formula & functional & remark & result \\
\hline
isolated Os adatom on Au(111) & transition-state theory on RPBE with r2SCAN+rVV10's prefactor & the same calculation in r2SCAN+rVV10 missed its lab check on barriers & k_hop per path along the easiest direction (T = 25 °C) 5.9e+10 s⁻¹ \\
a single Cu adatom on monolayer 1T-ZrS2 & transition-state theory on r2SCAN+rVV10 & this method missed its lab check on barriers; may depend on the cell and k-mesh & k_hop per path along the easiest direction (T = 25 °C) 430 s⁻¹; k_hop per path along the easiest direction (T = 100 °C) 42000 s⁻¹; k_hop per path along the easiest direction (T = 250 °C) 7.8e+06 s⁻¹; k_hop per path along the easiest direction (T = 400 °C) 1.4e+08 s⁻¹ \\
single W adatom on Ta(110) with 0.25 ML Ga substituted into the top layer & transition-state theory on PBEsol with r2SCAN+rVV10's prefactor & not checked against measurements; the added element's arrangement is assumed & k_hop per path along the easiest direction (T = 25 °C) 4.1e-14 s⁻¹; k_hop per path along the easiest direction (T = 100 °C) 6.6e-09 s⁻¹; k_hop per path along the easiest direction (T = 250 °C) 0.0057 s⁻¹; k_hop per path along the easiest direction (T = 400 °C) 11 s⁻¹ \\
single Mn adatom on bare CoSi2(111), ending in a Si-Co-Si trilayer & transition-state theory on r2SCAN+rVV10 & this method missed its lab check on barriers & k_hop per path along the easiest direction (T = 25 °C) 3.8e-08 s⁻¹; k_hop per path along the easiest direction (T = 100 °C) 0.00046 s⁻¹; k_hop per path along the easiest direction (T = 250 °C) 21 s⁻¹; k_hop per path along the easiest direction (T = 400 °C) 7900 s⁻¹ \\
isolated Os adatom on Ir(100) & transition-state theory on r2SCAN+rVV10 & this method missed its lab check on barriers & k_hop per path along the easiest direction (T = 25 °C) 1.5e-12 s⁻¹; k_hop per path along the easiest direction (T = 100 °C) 1.1e-07 s⁻¹; k_hop per path along the easiest direction (T = 250 °C) 0.037 s⁻¹; k_hop per path along the easiest direction (T = 400 °C) 43 s⁻¹ \\
isolated Rh adatom on Pd(111) & transition-state theory on PBEsol & the same calculation in r2SCAN+rVV10 missed its lab check on barriers; only a scale, as the barrier is under 3 kT & k_hop per path along the easiest direction (T = 250 °C) 2.6e+11 s⁻¹; k_hop per path along the easiest direction (T = 400 °C) 4.2e+11 s⁻¹ \\
single Pd adatom on monolayer WSe₂ & transition-state theory on PBEsol with r2SCAN+rVV10's prefactor & the same calculation in r2SCAN+rVV10 missed its lab check on barriers & k_hop per path along the easiest direction (T = 25 °C) 310000 s⁻¹; k_hop per path along the easiest direction (T = 100 °C) 8.7e+06 s⁻¹; k_hop per path along the easiest direction (T = 250 °C) 3.8e+08 s⁻¹; k_hop per path along the easiest direction (T = 400 °C) 3.1e+09 s⁻¹ \\
single Pt adatom on the adsorbate-free W-terminated WC(0001) face & transition-state theory on r2SCAN+rVV10 & this method missed its lab check on barriers & k_hop per path along the easiest direction (T = 25 °C) 2.4 s⁻¹; k_hop per path along the easiest direction (T = 100 °C) 620 s⁻¹; k_hop per path along the easiest direction (T = 250 °C) 340000 s⁻¹; k_hop per path along the easiest direction (T = 400 °C) 1.1e+07 s⁻¹ \\
one Ga adatom on Cl/Si(100)-(2×1) with Cl–Si–Si–Cl dimers & transition-state theory on PBEsol with r2SCAN+rVV10's prefactor & the same calculation in r2SCAN+rVV10 missed its lab check on barriers & k_hop per path along the easiest direction (T = 25 °C) 440 s⁻¹; k_hop per path along the easiest direction (T = 100 °C) 33000 s⁻¹; k_hop per path along the easiest direction (T = 250 °C) 4.5e+06 s⁻¹; k_hop per path along the easiest direction (T = 400 °C) 6.9e+07 s⁻¹ \\
single Ta adatom on Mo(110) with both in-plane lattice constants reduced by 3% & transition-state theory on RPBE with r2SCAN+rVV10's prefactor & not checked against measurements & k_hop per path along the easiest direction (T = 25 °C) 10000 s⁻¹; k_hop per path along the easiest direction (T = 100 °C) 440000 s⁻¹; k_hop per path along the easiest direction (T = 250 °C) 3.3e+07 s⁻¹; k_hop per path along the easiest direction (T = 400 °C) 3.5e+08 s⁻¹ \\
single N adatom on clean TaC(100) & transition-state theory on r2SCAN+rVV10 & this method missed its lab check on barriers & k_hop per path along the easiest direction (T = 25 °C) 9.7e-11 s⁻¹; k_hop per path along the easiest direction (T = 100 °C) 4.3e-06 s⁻¹; k_hop per path along the easiest direction (T = 250 °C) 0.90 s⁻¹; k_hop per path along the easiest direction (T = 400 °C) 810 s⁻¹ \\
single In atom adsorbed on clean orthorhombic NiSi(010) (Pnma axes, b shortest) & transition-state theory on RPBE with r2SCAN+rVV10's prefactor & the same calculation in r2SCAN+rVV10 missed its lab check on barriers; probably depends on the cell's size; the thin slab distorts; the surface is metastable, as it has a lower form & k_hop per path along the easiest direction (T = 25 °C) 840000 s⁻¹; k_hop per path along the easiest direction (T = 100 °C) 1.6e+07 s⁻¹; k_hop per path along the easiest direction (T = 250 °C) 4.8e+08 s⁻¹; k_hop per path along the easiest direction (T = 400 °C) 3.2e+09 s⁻¹ \\
isolated Bi adatom on W(110) & transition-state theory on r2SCAN+rVV10 & this method missed its lab check on barriers & k_hop per path along the easiest direction (T = 25 °C) 300 s⁻¹; k_hop per path along the easiest direction (T = 100 °C) 27000 s⁻¹; k_hop per path along the easiest direction (T = 250 °C) 4.4e+06 s⁻¹; k_hop per path along the easiest direction (T = 400 °C) 7.5e+07 s⁻¹ \\
lone Ag atom adsorbed on Rh(111) with both in-plane lattice constants expanded by 1.5% & transition-state theory on RPBE with PBEsol's prefactor & not checked against measurements; only a scale, as the barrier is under 3 kT & k_hop per path along the easiest direction (T = 25 °C) 8e+10 s⁻¹; k_hop per path along the easiest direction (T = 100 °C) 1.4e+11 s⁻¹; k_hop per path along the easiest direction (T = 250 °C) 2.7e+11 s⁻¹; k_hop per path along the easiest direction (T = 400 °C) 3.8e+11 s⁻¹ \\
lone Ni atom adsorbed on Cu(110) with both in-plane lattice constants expanded by 1.5% & transition-state theory on PBEsol with r2SCAN+rVV10's prefactor & not checked against measurements; the adatom is metastable, as it's lower once it enters or rearranges the surface & k_hop per path along the easiest direction (T = 25 °C) 2.4e+06 s⁻¹; k_hop per path along the easiest direction (T = 100 °C) 3.9e+07 s⁻¹; k_hop per path along the easiest direction (T = 250 °C) 9.5e+08 s⁻¹; k_hop per path along the easiest direction (T = 400 °C) 5.6e+09 s⁻¹ \\
isolated Pb adatom on Ni(111) & transition-state theory on r2SCAN+rVV10 with RPBE's prefactor & this method missed its lab check on barriers; only a scale, as the barrier is under 3 kT & k_hop per path along the easiest direction (T = 25 °C) 7.8e+10 s⁻¹; k_hop per path along the easiest direction (T = 100 °C) 1.2e+11 s⁻¹; k_hop per path along the easiest direction (T = 250 °C) 2e+11 s⁻¹; k_hop per path along the easiest direction (T = 400 °C) 2.6e+11 s⁻¹ \\
single H adatom on clean TiC(100) & transition-state theory on r2SCAN+rVV10 & this method missed its lab check on barriers & k_hop per path along the easiest direction (T = 25 °C) 2e-06 s⁻¹; k_hop per path along the easiest direction (T = 100 °C) 0.0076 s⁻¹; k_hop per path along the easiest direction (T = 250 °C) 89 s⁻¹; k_hop per path along the easiest direction (T = 400 °C) 16000 s⁻¹ \\
isolated H adatom on Ru(101̄0) & transition-state theory on PBEsol & the same calculation in r2SCAN+rVV10 missed its lab check on barriers & k_hop per path along the easiest direction (T = 25 °C) 8.5e+10 s⁻¹; k_hop per path along the easiest direction (T = 100 °C) 2.3e+11 s⁻¹ \\
isolated W adatom on Al(111) & transition-state theory on RPBE & the same calculation in r2SCAN+rVV10 missed its lab check on barriers; functionals disagree on its spin; the prefactor is assumed, and may be tenfold off & k_hop per path along the easiest direction (T = 25 °C) 1.4e+09 s⁻¹; k_hop per path along the easiest direction (T = 100 °C) 9.7e+09 s⁻¹; k_hop per path along the easiest direction (T = 250 °C) 9.3e+10 s⁻¹; k_hop per path along the easiest direction (T = 400 °C) 3.4e+11 s⁻¹ \\
Ti₁ on 1.5% biaxially strained (tensile) graphene & transition-state theory on rev-vdW-DF2 & the same calculation in r2SCAN+rVV10 missed its lab check on barriers; a closer site of lower spin may have been missed; the prefactor is assumed, and may be tenfold off & k_hop per path along the easiest direction (T = 25 °C) 4300 s⁻¹; k_hop per path along the easiest direction (T = 100 °C) 370000 s⁻¹; k_hop per path along the easiest direction (T = 250 °C) 6.5e+07 s⁻¹; k_hop per path along the easiest direction (T = 400 °C) 1.2e+09 s⁻¹ \\
single Ta atom adsorbed on the pristine β-Si₃N₄(0001) surface & transition-state theory on rev-vdW-DF2 with r2SCAN+rVV10's prefactor & the same calculation in r2SCAN+rVV10 missed its lab check on barriers; the surface is metastable, as it has a lower form & k_hop per path along the easiest direction (T = 25 °C) 1.9e-42 s⁻¹; k_hop per path along the easiest direction (T = 100 °C) 1.6e-31 s⁻¹; k_hop per path along the easiest direction (T = 250 °C) 4.5e-19 s⁻¹; k_hop per path along the easiest direction (T = 400 °C) 3.6e-12 s⁻¹ \\
lone Mo atom adsorbed on Pt(111) with both in-plane lattice constants expanded by 3% & transition-state theory on PBEsol & not checked against measurements & k_hop per path along the easiest direction (T = 25 °C) 30 s⁻¹; k_hop per path along the easiest direction (T = 100 °C) 5500 s⁻¹; k_hop per path along the easiest direction (T = 250 °C) 2.1e+06 s⁻¹; k_hop per path along the easiest direction (T = 400 °C) 5.7e+07 s⁻¹ \\
single Zr adatom on bare α-quartz SiO₂(0001), closed by siloxane bridges & transition-state theory on PBEsol with r2SCAN+rVV10's prefactor & the same calculation in r2SCAN+rVV10 missed its lab check on barriers & k_hop per path along the easiest direction (T = 25 °C) 2.4e+09 s⁻¹; k_hop per path along the easiest direction (T = 100 °C) 1e+10 s⁻¹; k_hop per path along the easiest direction (T = 250 °C) 5.4e+10 s⁻¹; k_hop per path along the easiest direction (T = 400 °C) 1.3e+11 s⁻¹ \\
isolated Mn atom adsorbed on 1L-MoS₂ at +1.5% biaxial strain & transition-state theory on PBEsol with r2SCAN+rVV10's prefactor & the same calculation in r2SCAN+rVV10 missed its lab check on barriers; functionals disagree on its spin & k_hop per path along the easiest direction (T = 25 °C) 3.2 s⁻¹; k_hop per path along the easiest direction (T = 100 °C) 810 s⁻¹; k_hop per path along the easiest direction (T = 250 °C) 450000 s⁻¹; k_hop per path along the easiest direction (T = 400 °C) 1.5e+07 s⁻¹ \\
single Fe adatom on clean ZrN(100) & transition-state theory on RPBE with r2SCAN+rVV10's prefactor & the same calculation in r2SCAN+rVV10 missed its lab check on barriers; the program warned about an electronic state & k_hop per path along the easiest direction (T = 25 °C) 0.55 s⁻¹; k_hop per path along the easiest direction (T = 100 °C) 240 s⁻¹; k_hop per path along the easiest direction (T = 250 °C) 240000 s⁻¹; k_hop per path along the easiest direction (T = 400 °C) 1.1e+07 s⁻¹ \\
a single Mn adatom on Re(0001) & transition-state theory on r2SCAN+rVV10 & this method missed its lab check on barriers & k_hop per path along the easiest direction (T = 25 °C) 2.4e+10 s⁻¹; k_hop per path along the easiest direction (T = 100 °C) 5.7e+10 s⁻¹ \\
single Sb adatom on clean NiAl(110) & transition-state theory on RPBE with r2SCAN+rVV10's prefactor & the same calculation in r2SCAN+rVV10 missed its lab check on barriers & k_hop per path along the easiest direction (T = 25 °C) 26000 s⁻¹; k_hop per path along the easiest direction (T = 100 °C) 1.1e+06 s⁻¹; k_hop per path along the easiest direction (T = 250 °C) 7.3e+07 s⁻¹; k_hop per path along the easiest direction (T = 400 °C) 7.6e+08 s⁻¹ \\
Zn on 1L 1T-PtSe₂ (one adsorbed atom) & transition-state theory on PBEsol with r2SCAN+rVV10's prefactor & the same calculation in r2SCAN+rVV10 missed its lab check on barriers & k_hop per path along the easiest direction (T = 25 °C) 2.1e+10 s⁻¹; k_hop per path along the easiest direction (T = 100 °C) 6.3e+10 s⁻¹; k_hop per path along the easiest direction (T = 250 °C) 2.2e+11 s⁻¹ \\
single Pd adatom on the adsorbate-free Ti-terminated TiN(111) face & transition-state theory on r2SCAN+rVV10 with rev-vdW-DF2's prefactor & this method missed its lab check on barriers; the program warned about an electronic state; the slab's magnetism may be an artefact & k_hop per path along the easiest direction (T = 25 °C) 7.7e+09 s⁻¹; k_hop per path along the easiest direction (T = 100 °C) 2.2e+10 s⁻¹ \\
single Pd adatom on monolayer h-BN & transition-state theory on PBEsol with r2SCAN+rVV10's prefactor & the same calculation in r2SCAN+rVV10 missed its lab check on barriers & k_hop per path along the easiest direction (T = 25 °C) 1.8e+08 s⁻¹; k_hop per path along the easiest direction (T = 100 °C) 1.1e+09 s⁻¹; k_hop per path along the easiest direction (T = 250 °C) 8.5e+09 s⁻¹; k_hop per path along the easiest direction (T = 400 °C) 2.7e+10 s⁻¹ \\
one Mg adatom on H/Ge(100)-(2×1) with H–Ge–Ge–H dimers & transition-state theory on HSE06//r2SCAN+rVV10 with r2SCAN+rVV10's prefactor & the same calculation in r2SCAN+rVV10 missed its lab check on barriers; only a scale, as the barrier is under 3 kT & k_hop per path along the easiest direction (T = 100 °C) 2.1e+11 s⁻¹; k_hop per path along the easiest direction (T = 250 °C) 4.9e+11 s⁻¹; k_hop per path along the easiest direction (T = 400 °C) 7.9e+11 s⁻¹ \\
isolated Na adatom on Ag(111) & transition-state theory on r2SCAN+rVV10 & this method missed its lab check on barriers; only a scale, as the barrier is under 3 kT & k_hop per path along the easiest direction (T = 25 °C) 6.7e+11 s⁻¹; k_hop per path along the easiest direction (T = 100 °C) 7.4e+11 s⁻¹; k_hop per path along the easiest direction (T = 250 °C) 8.2e+11 s⁻¹; k_hop per path along the easiest direction (T = 400 °C) 8.7e+11 s⁻¹ \\